DFT results

DFT-r2SCAN run on alpha-diniobium carbide (space group Pnma, no. 62) finished: DOS near E_F (about ±0.4 eV) = 0.364 states/eV per atom
DFT-PBE run on Zr2AlN (space group P63/mmc), C substituting for N, 1 in 8 finished: DOS near E_F (about ±0.4 eV) = 0.378 states/eV per atom
DFT-PBEsol run on Ge1 Li1 Tl1 (space group P6_3mc, no. 186), Sn atom occupying a Tl lattice site (Sn_{Tl}), 12.5% Sn substitution finished: DOS near E_F (about ±0.4 eV) = 0.251 states/eV per atom
DFT-PBE run on CuZnSe2 (space group R3m) finished: DOS near E_F (about ±0.4 eV) = 0.521 states/eV per atom